First-principles data

At the harmonic transition-state theory on RPBE//rev-vdW-DF2 level, the reaction Ir(cod)(Cp)* → Ir(cyclo[CCHCHCHCH])(cod)* + H* on Ir(211) precovered with 7.7 CO per nm² (1.82 nm² cell, cod: 1,5-cyclooctadiene) (remark: the saddle has no imaginary mode on a rigid slab; the barrier may be too low, as DFT didn't follow the whole path; may be too fast, as any rise to the separated fragments isn't counted; the reactant is unbound in this method, so this means little) shows a log10 of the forward rate coefficient in s⁻¹ at 200 °C of 1.1, a log10 of the forward rate coefficient in s⁻¹ at 300 °C of 3.1 and a log10 of the forward rate coefficient in s⁻¹ at 400 °C of 4.5. At the harmonic transition-state theory on r2SCAN+rVV10//rev-vdW-DF2 level, HCOOH* decomposition to CHOH* and O* on the (0001) face of ruthenium carrying 2.5 acetylacetonate groups per square nanometer (1.59 nm² cell, acac: acetylacetonate) (remark: the same calculation in rev-vdW-DF2 missed its lab check on clean surfaces' barriers) shows a log10 of the forward rate coefficient in s⁻¹ at 200 °C of 3.6, a log10 of the forward rate coefficient in s⁻¹ at 300 °C of 5.3, a log10 of the forward rate coefficient in s⁻¹ at 400 °C of 6.4 and a log10 of the site-normalized backward rate constant in s⁻¹ at unit coverages, 300 °C of -2.2. According to harmonic transition-state theory on r2SCAN+rVV10//rev-vdW-DF2, CCC* → C2* + C* on Co/Si-terminated CoSi2(110) (remark: the same calculation in rev-vdW-DF2 missed its lab check on barriers) has a log10 of the forward rate coefficient in s⁻¹ at 200 °C of -6.7, a log10 of the forward rate coefficient in s⁻¹ at 300 °C of -3.2, a log10 of the forward rate coefficient in s⁻¹ at 400 °C of -0.8 and a log10 of the site-normalized backward rate constant in s⁻¹ at unit coverages, 300 °C of -0.1. At the harmonic transition-state theory on optB88-vdW//rev-vdW-DF2 level, the reaction SiHF2* → SiHF* + F* on Si/Ti-terminated Ti5Si3(0001) (remark: the same calculation in rev-vdW-DF2 missed its lab check on barriers; the program warned about an electronic state; the barrier may be too low, as DFT didn't follow the whole path) shows a log10 of the forward rate coefficient in s⁻¹ at 200 °C of 8.6, a log10 of the forward rate coefficient in s⁻¹ at 300 °C of 9.4, a log10 of the forward rate coefficient in s⁻¹ at 400 °C of 9.9 and a log10 of the site-normalized backward rate constant in s⁻¹ at unit coverages, 300 °C of 2.3.